Simulation summary

[ωB97M-V/C-PCM//B3LYP-D4] H3O⁺-mediated hydrolysis of the Si–C bond of the SiC or SiCO model cluster Si(OH)3-C(SiH3)3 in water, 3 additional explicit H₂O, etchant at 1 mol L⁻¹, associative reaction path (remark: this method missed its lab check; the change with temperature is unreliable; probably too high, as the hydronium must stay beside the bond): log10(k_Eyring/s⁻¹) per bond at 80 °C with 1 mol/L etchant = -18.1, log10(k_Eyring/s⁻¹) per bond at 160 °C with 1 mol/L etchant = -14.3
[r2SCAN] Ti2AlN in P63/mmc, #194, interstitial silicon (Si_i) diffusion: Bader charge of Si in the lowest-energy configuration = -2.95 e, magnetic moment of the silicon atom in the minimum-energy configuration = 0.0 Bohr magnetons, relaxation volume Ω_rel of the lowest-energy state = 8.4 Å^3, closest Si-Al contact in the lowest-energy structure = 2.28 Å, closest Si-Ti contact in the lowest-energy structure = 2.72 Å
[dielectric-dependent range-separated hybrid r2SCAN] P on S's site in free-standing monolayer 1T-SnS2 (remark: such values missed their lab check): (+/−) thermodynamic transition level above the valence band edge = 1.79 eV, (+/−) thermodynamic transition level below the conduction band edge = 1.79 eV, vacuum-aligned ε(+1/-1) = -6.23 eV
[r2SCAN] N on O's site in amorphous In-Ga-Zn oxide (In:Ga:Zn = 4:1:1), charge +1, as N bonded to an O, with O bonded to In at 2.05 Å, Ga at 2.07 Å, In at 2.41 Å, and N bonded to Zn at 2.00 Å, In at 2.17 Å, In at 2.20 Å (remark: a learned potential made the glass): O–N bond length = 1.546 Å, highest harmonic vibrational frequency of the defect atoms (host fixed) = 759 1/cm, Bader charge q_Bader of that O = -0.94 e, Bader charge q_Bader of that N = -0.86 e